We ran r2SCAN+rVV10 on Ni2SiTe4 [I4/mmm, #139] and found that its net magnetic moment μ is 0.0 μB per atom.